DFT results

We ran DFT-r2SCAN on the dilute limit of Sn doping in Pt7Cu (space group Fm-3m) (remark: it replaces Cu) and found that its enthalpy of dissolution per solute atom at saturation is 0.17 eV and its solute misfit volume is 7.1 Å³ per solute atom. We ran r2SCAN+rVV10 on MgCdTe2 (space group I-42d) and found that its nearest-neighbour bond length d(Mg–Te) is 2.78 Å and its nearest-neighbour bond length d(Cd–Te) is 2.83 Å. We ran r2SCAN with HSE06 band edges on a Hf vacancy defect in CeHf3O8 (space group P-1) (2i Wyckoff site with reduced coordinates (0.23, 0.71, 0.99)) (remark: further charges may be stable) and found that its trap level Et − Ev (+/2+) is 0.47 eV, its trap depth Ec − Et (+/2+) is 3.45 eV, its trap level Et − Ev (0/+) is 1.42 eV, its trap depth Ec − Et (0/+) is 2.50 eV, its trap level Et − Ev (−/0) is 1.67 eV and its trap depth Ec − Et (−/0) is 2.25 eV. When a neutral Sn vacancy defect in ZrCuSn2 (space group P4/nmm) (2b site (0.75, 0.25, 0.5), under Sn-rich conditions) is calculated with DFT-r2SCAN, the E_f (unrelaxed) is 1.51 eV and the variation of the total magnetic moment is 0.0 μ_B. We ran r2SCAN+rVV10 with HSE06 band edges on O replacing As in Al2SbAs (space group I-42d) (remark: further charges may be stable) and found that its PL FWHM (300 K, hole capture, initial charge 0) is 0.38 eV. We ran DFT-r2SCAN on the (010) surface of Ti (space group Cmcm) (ending in Ti over Ti and Ti) and found that its Δz of surface Ti (positive away from the slab center) is -0.12 Å. We ran DFT-HSE06 on F on Te's site in Cd4Te3Se (space group R3m) (site 3a at 0 0 0.94) and found that its trap level Et − Ev (0/+) is 1.18 eV and its trap depth Ec − Et (0/+) is 0.01 eV. When Al replacing Sn in Cu6SnWSe8 (space group F-43m) is calculated with r2SCAN with HSE06 band edges, the trap level Et − Ev (−/0) is 0.14 eV and the trap depth Ec − Et (−/0) is 0.91 eV.